Mg₂ZnO₃ in Immm, (001) facet, thickness t = 13.6 Å | GGA-PBEsol | ionisation energy 4.4 eV
Sn₇S₂Se₅ in C2/m, (110) facet, thickness t = 8.1 Å | r2SCAN meta-GGA | ionisation energy 4.9 eV
wurtzite GaSb in P63mc, (11-20) surface, 4.3 Å film | GGA-PBEsol | ionisation energy 5.1 eV; vs experiment: GaSb (F-43m): ionisation energy 4.91 eV
MgZnSSe in P3m1, (11-20) surface, 10.1 Å film | RPBE+D3 | ionisation energy 6.0 eV